First-principles data

Compound & System & Functional & Remark & Result \\
\hline
(100)-oriented β-ZrF$_4$ surface & ligand transfer F* + AlCl(CH3)2 → Cl* + AlF(CH3)2, which hands Cl to a top Zr atom (originally bonded to 6 F), 1.54 nm² cell & RPBE//r2SCAN+rVV10 & r2SCAN+rVV10 missed its lab check on barriers; a higher saddle may lie on the way; a lower path may exist; a more strongly bound state lies off this path & largest cumulative energy rise from any state to a later one on the reaction and desorption pathway 0.43 eV \\
F-terminated m-ZrO$_2$(-111) (18.0 F nm⁻²) & ligand transfer F* + TiCl4 → Cl* + TiFCl3, which hands Cl to a top Zr atom (originally bonded to 5 F and 3 O; already with 1 Cl in place of as many F), 1.33 nm² cell & rev-vdW-DF2//r2SCAN+rVV10 & r2SCAN+rVV10 missed its lab check on barriers; a more strongly bound state lies off this path; the ligand ends on another atom; the saddle may be that of another motion; the starting surface has a lower form; the surface is metastable, as it has a lower form & largest cumulative energy rise from any state to a later one on the reaction and desorption pathway 0.47 eV \\
α-cristobalite SiO$_2$(101) surface with 4.9 single silanol groups/nm² & reaction O-SiH3* + OH → O-SiH2(OH)* + H (ligand's substitution by a radical; following O-H* + SiH3(NiPr2) → O-SiH3* + HNiPr2; the grafted Si is bonded to one O of the surface), 1.63 nm² cell & HSE06-D3(BJ)//r2SCAN+rVV10 with a CCSD(T) cluster correction & not checked against measurements; no saddle was found & overall barrier E$_b$ (biggest climb from any state to a downstream state, up to and including desorption) 0.04 eV \\
HfF$_4$(100) facet & ligand transfer F* + Sn(acac)2 → acac* + SnF(acac), which hands acac to a top Hf atom (originally bonded to 6 F), 1.52 nm² cell & rev-vdW-DF2//r2SCAN+rVV10 & r2SCAN+rVV10 missed its lab check on barriers; a lower path may exist; a more strongly bound state lies off this path; no saddle was found & largest cumulative energy rise from any state to a later one on the reaction and desorption pathway 0.46 eV \\
AlN(10-10) passivated with NH$_2$ on Al and H on N, one on each top-layer atom & reaction N-H* + AlCl3 → N-AlCl2* + HCl (first ligand exchange), 0.93 nm² cell & RPBE//r2SCAN+rVV10 & r2SCAN+rVV10 missed its lab check on barriers; the path ends above the lowest product, and the step's own rise may be far lower & max(E$_j$ − E$_i$) over all states i and later states j of the reaction path, including the desorbed state 0.57 eV \\
Ta(110) with 3.3 F per nm² on its terrace & etch step *TaF2 + *F → TaF3(g) (the Ta is an adatom, and takes F from the terrace), 1.23 nm² cell & rev-vdW-DF2//r2SCAN+rVV10 & not checked against measurements; a structure isn't fully relaxed & largest cumulative energy rise from any state to a later one on the reaction and desorption pathway 4.09 eV \\
(111)-oriented β-PbF$_2$ surface & ligand transfer F* + HCl → Cl* + HF, which hands Cl to a top Pb atom (originally bonded to 7 F), 1.35 nm² cell & RPBE//r2SCAN+rVV10 & r2SCAN+rVV10 missed its lab check on barriers; a higher saddle may lie on the way; no saddle was found; other bonds change too & largest cumulative energy rise from any state to a later one on the reaction and desorption pathway 0.83 eV \\
outward diffusion of O at the Si/Ti-terminated C54-TiSi2(131) surface & axes a < b < c, the most weakly bound atom of an adsorbed layer of 5.4 O atoms/nm² (4 per cell), with the others left on the surface, from its most stable site up to 2.15 Å deep to that on the surface & rev-vdW-DF2 & not checked against measurements; metastable, as a structure with another adatom moved lies lower; a lower route may have been missed; the saddle leads to a state with another adatom moved & effective barrier for the overall process, ZPE not included 0.07 eV; zero-point energy (ZPE) contribution to the activation barrier -0.02 eV; attempt frequency ν$_0$ (T = 300 °C) 6.9e+12 s⁻¹ \\